Simulation summary

CdSSe4 (space group Pmn21) (+0.8% uniaxial strain along [100]) was studied in LDA, where its harmonic average of the effective mass of holes over crystal directions equals 0.426 m_e.

the tin lead sulfide SnPbS2 (space group Pmn21) was studied in r2SCAN+rVV10, where its calculated minimum direct band gap equals 1.349 eV.

the lanthanum titanium silicide LaTi3Si4 (space group Pm) (-3.6% biaxial strain in the (010) plane, other dimensions held) was studied in revPBE, where its calculated energy band gap equals 0.00 eV.

Within WC, LaYO3 (space group P3m1) (+2.25% biaxial strain in the (10-10) plane) is found to have an atomic volume of 15.0 Å3/atom.

the zirconium titanium oxide ZrTi3O8 (space group P-4m2) (+2.4% biaxial strain in the (001) plane) was studied in PBE, where its atomic volume equals 12.6 Å3/atom.

ReSnTe4 (space group P3m1) was studied in LDA (remark: doubtful: it includes the strain energy of another functional's geometry), where its ΔEf equals 0.17 eV per atom.

Within r2SCAN, niobium metal (Nb) is found to have a bulk elastic modulus of 177 GPa. In experiments on it, the bulk modulus is 175.7 GPa (isothermal, diamond anvil cell XRD).

KAgTa2O6 (space group R32) was studied in PBE+U (remark: doubtful), where its harmonic average of the effective mass of holes over crystal directions equals 2.175 m_e.

the strontium silver cadmium oxide SrAg4CdO4 (space group C2) was studied in PBEsol (remark: doubtful: it relaxed to a cell whose proportions differ from the given one's by over 8%), where its atomic volume equals 15.9 Å3/atom.

Within PBE+D3(BJ), β-gallium monosulfide (space group P63/mmc) (-0.75% uniaxial strain along [1-100]) is found to have a calculated minimum direct band gap of 1.742 eV. Measurements on unstrained GaS (P63/mmc) find a smallest direct gap of 2.83 eV (single crystal, 298 K, peak position, possibly excitonic, reflection peak).

HfZrSi2O8 (space group Amm2) (at 1.5 GPa) was studied in PBE+D3(BJ), where its atomic volume equals 10.8 Å3/atom.

Within MACE-MPA-0 (machine-learned potential), caesium dichloroiodide (CsICl2) (space group R-3m) (+1.5% shear strain between [0001] and [1-100]) is found to have an E_strain of 0.104 meV per atom and a τ_shear of 0.057 GPa.